First-principles data

Nd$_{3}$Rh$_{3}$Si (Cmcm, orthorhombic), (011) face; r2SCAN; surface energy: 1.20 J/m2
Ti$_{5}$ON$_{4}$ (Immm, orthorhombic), wavelength: 633, thickness: 10; r2SCAN, for the best-conducting or the mean polarisation (remark: above a zero of ε1 at 3.20 eV that is too damped to count); energy of the lowest plasmon for the best-conducting or the mean polarisation: 12.43 eV
RhAs$_{2}$ (P2$_{1}$/c, monoclinic), start: r²SCAN, carriers: electrons; G0W0 from r2SCAN; electron mass by G0W0, in the lightest direction: 0.60 mₑ; electron mass by G0W0, in the heaviest direction: 0.79 mₑ; density-of-states mass of the electrons by G0W0: 0.89 mₑ; assured density-of-states mass of the electrons by G0W0: 0.51 mₑ; complexity factor of the electrons by G0W0: 1.5; assured complexity factor of the electrons by G0W0: 1.2
BaGe4O9 (P321); Boltzmann equation in r2SCAN; share of the lattice thermal conductivity that is tunnelling between modes at 300 K by the Boltzmann equation in r2SCAN: 15.32 %; mean width of the phonons, as a share of their frequency, at 300 K by the Boltzmann equation in r2SCAN: 1.36 %
Sc5Ge3 (P63/mcm), (0001) surface; r2SCAN; work function: 2.63 eV
Ti$_{3}$GeN (Cmcm, orthorhombic), gap: HSE06; Meep, on r2SCAN; mask's difference in best focus between two pitches: 5.5 nm; contrast of the mask's dense lines: 95.9 %
Lu2MoO6 (C2/c), gap: HSE06, wavelength: 589, thickness: 500; r2SCAN with independent particles and HSE06's gap, at long wavelengths; long-wave refractive index by independent particles: 2.17; long-wave birefringence by independent particles: 0.111
CaYAlO$_{4}$ (I4mm, tetragonal); HSE06; computed band gap: 5.14 eV